DFT results

Q: What does DFT (PBE) give for the point defect Sb(Cd) (site 4 of 4) in Cd4MgTe6Zn (space group Cm) (site fraction 1/12)?
A: The total spin magnetic moment of the cell is 1 μB and the maximum spin magnetic moment on a single atom is 0.314 μB.

Task: estimate the DFT (r2SCAN) result for the point defect B(C) (site 2 of 2) in C3GeO8 (space group C2) (site fraction 1/6).
Answer: total spin magnetic moment of the cell 1 μB and maximum spin magnetic moment on a single atom 0.141 μB

Task: estimate the DFT (PBE) result for the point defect Al(Ru)[0] in Al2Ru (space group I4/mmm) (27-atom supercell) (remark: doubtful).
Answer: total spin magnetic moment of the cell 0.006 μB and maximum spin magnetic moment on a single atom 0.001 μB

Task: estimate the DFT (PBEsol) result for the point defect S(Pb)[0] in PbS2Sn (space group Amm2) (24-atom supercell) (remark: doubtful: the moment doesn't fit the electron count, so bands are partly filled on this k-mesh).
Answer: total spin magnetic moment of the cell 1.036 μB and maximum spin magnetic moment on a single atom 0.309 μB

Task: estimate the DFT (r2SCAN) result for a neutral Al vacancy (site 1 of 3) in InAl3O6 (space group R3) (40-atom cell).
Answer: total spin magnetic moment of the cell 3 μB and maximum spin magnetic moment on a single atom 0.494 μB

Q: What does DFT (LDA) give for the point defect I(Se) (site 5 of 7) in Al8SSe7 (space group Pm) (site fraction 1/14) (remark: doubtful: the moment doesn't fit the electron count, so bands are partly filled on this k-mesh)?
A: The total spin magnetic moment of the cell is 0.778 μB and the maximum spin magnetic moment on a single atom is 0.041 μB.

Task: estimate the optB88-vdW result for a neutral Si vacancy in MgZnSiO4 (space group Imma) (28-atom cell) (remark: doubtful: the run may have ended in a false, metastable or unconverged electronic or spin state).
Answer: total spin magnetic moment of the cell 1.958 μB and maximum spin magnetic moment on a single atom 0.357 μB

Q: What does r2SCAN+D4 give for B substituting for C in Si2CO6 (space group C2) (1 in 6) (remark: doubtful: the cell isn't fully relaxed)?
A: The total spin magnetic moment of the cell is 1 μB and the maximum spin magnetic moment on a single atom is 0.258 μB.

Task: estimate the DFT (PBEsol) result for the point defect O(P) in cubic BP (site fraction 1/27).
Answer: total spin magnetic moment of the cell 0.924 μB and maximum spin magnetic moment on a single atom 0.237 μB

Task: estimate the DFT (PBEsol) result for Sn substituting for Bi (7-fold site) in MnBi2Se4 (space group P-1) (1 in 8) (remark: not the ground state).
Answer: total spin magnetic moment of the cell 19 μB and maximum spin magnetic moment on a single atom 4.094 μB

Q: What does PBEsol0 give for Zr substituting for Y in Y2ZnSe4 (space group Fd-3m) (12.5% Zr) (remark: doubtful)?
A: The total spin magnetic moment of the cell is 0.500 μB and the maximum spin magnetic moment on a single atom is 0.217 μB.

Task: estimate the DFT (r2SCAN) result for the point defect V(F)[0] (site 3 of 4) in BaCuF4 (space group Cmc2_1) (24-atom supercell).
Answer: total spin magnetic moment of the cell 3 μB and maximum spin magnetic moment on a single atom 0.640 μB

Task: estimate the DFT (LDA) result for the point defect P(Te) in 2H-Te2W (space group P6_3/mmc) (site fraction 1/16) (remark: doubtful: the moment doesn't fit the electron count, so bands are partly filled on this k-mesh).
Answer: total spin magnetic moment of the cell 0.555 μB and maximum spin magnetic moment on a single atom 0.120 μB

Q: What does DFT (PBE) give for the point defect Zn(Tl) in H3MgTl (space group Pm-3m) (site fraction 1/8) (remark: doubtful)?
A: The total spin magnetic moment of the cell is 0.407 μB and the maximum spin magnetic moment on a single atom is 0.135 μB.

Task: estimate the PBE+D3 result for the point defect As(S) in Li4SSe (space group R-3m) (14.3% As-doped).
Answer: total spin magnetic moment of the cell 1 μB and maximum spin magnetic moment on a single atom 0.746 μB

Q: What does RPBE give for the point defect Sb(Si) in β-N4Si3 (site fraction 1/12) (remark: doubtful)?
A: The total spin magnetic moment of the cell is 0.500 μB and the maximum spin magnetic moment on a single atom is 0.073 μB.

Task: estimate the DFT (PBEsol) result for the point defect V(Y)[0] in Al2LaO6Y (space group Imm2) (40-atom supercell).
Answer: total spin magnetic moment of the cell 2.939 μB and maximum spin magnetic moment on a single atom 0.251 μB

Task: estimate the DFT (r2SCAN) result for the point defect V(Al)[0] in Al2Ga2O8Sn (space group C2/m) (39-atom supercell).
Answer: total spin magnetic moment of the cell 3 μB and maximum spin magnetic moment on a single atom 0.633 μB

Task: estimate the DFT (PBE) result for the point defect V(Sc)[0] (site 3 of 3) in InN5Sc3Y (space group Cm) (30-atom supercell) (remark: doubtful).
Answer: total spin magnetic moment of the cell 0.260 μB and maximum spin magnetic moment on a single atom 0.046 μB

Task: estimate the DFT (PBEsol) result for a neutral F interstitial in LaAgF4 (space group R-3m) (24-atom cell) (remark: doubtful).
Answer: total spin magnetic moment of the cell 1 μB and maximum spin magnetic moment on a single atom 0.265 μB

Task: estimate the DFT (PBEsol) result for the point defect Al(Cd) (site 2 of 3) in Cd3S4Se2Zn3 (space group P3m1) (site fraction 1/9) (remark: doubtful).
Answer: total spin magnetic moment of the cell 0.301 μB and maximum spin magnetic moment on a single atom 0.009 μB

Task: estimate the optB88-vdW result for Sb substituting for Si (site 1 of 2) in GeSi3O8 (space group C2) (1 in 12).
Answer: total spin magnetic moment of the cell 1 μB and maximum spin magnetic moment on a single atom 0.337 μB

Q: What does TASK give for the point defect Bi(Ge) in GeHfO4 (space group Cmmm) (site fraction 1/4) (remark: doubtful)?
A: The total spin magnetic moment of the cell is 0.500 μB and the maximum spin magnetic moment on a single atom is 0.107 μB.

Task: estimate the HSEsol result for the point defect V(Al)[0] (next to 3 As and 1 Sb) in Al2As3In3Sb2 (space group Cm) (30-atom supercell) (remark: doubtful).
Answer: total spin magnetic moment of the cell 0.499 μB and maximum spin magnetic moment on a single atom 0.063 μB

Q: What does PBE+D3(BJ) give for a neutral Ge vacancy in GeSiO4 (space group Cmmm) (24-atom cell) (remark: doubtful: the moment doesn't fit the electron count, so bands are partly filled on this k-mesh)?
A: The total spin magnetic moment of the cell is 3.447 μB and the maximum spin magnetic moment on a single atom is 0.397 μB.

Task: estimate the DFT (PBE) result for the point defect Mn(Ta) in C3Nb4Ta2 (space group P-3m1) (25% Mn-doped) (remark: doubtful).
Answer: total spin magnetic moment of the cell 0.936 μB and maximum spin magnetic moment on a single atom 1.184 μB

Q: What does DFT (PBE) give for a neutral F interstitial in Li2TaNbO6 (space group R3) (40-atom cell)?
A: The total spin magnetic moment of the cell is 1 μB and the maximum spin magnetic moment on a single atom is 0.153 μB.

Q: What does DFT (PBEsol) give for the point defect N(i)[0] in AlN (48-atom supercell)?
A: The total spin magnetic moment of the cell is 1 μB and the maximum spin magnetic moment on a single atom is 0.367 μB.

Q: What does DFT (r2SCAN) give for the point defect Nb(W) in a sheet of Se2W (14.3% Nb-doped) (remark: doubtful: the moment doesn't fit the electron count, so bands are partly filled on this k-mesh)?
A: The total spin magnetic moment of the cell is 0.556 μB and the maximum spin magnetic moment on a single atom is 0.109 μB.

Q: What does DFT (r2SCAN) give for the point defect N(O) (site 4 of 4) in Ba2Hf3O9Sr (space group Cmmm) (site fraction 1/18)?
A: The total spin magnetic moment of the cell is 1 μB and the maximum spin magnetic moment on a single atom is 0.650 μB.

Q: What does rVV10 give for the point defect Te(i)[0] in Bi2MnSe2Te2 (space group P1) (28-atom supercell)?
A: The total spin magnetic moment of the cell is 0.000 μB and the maximum spin magnetic moment on a single atom is 4.112 μB.

Q: What does r2SCAN+rVV10 give for the point defect Cr(S)[0] (next to 3 Cr) in CrMoS4 (space group P-6m2) (24-atom supercell)?
A: The total spin magnetic moment of the cell is 14 μB and the maximum spin magnetic moment on a single atom is 4.147 μB.